[r2SCAN+rVV10 with HSE06 band edges] PdSeO3 (P21/m, No. 11), point defect Va_{O}, 4f site at (0.3, 0.54, 0.29): free-to-bound emission linewidth at 300 K (hole capture in charge state -1) = 0.29 eV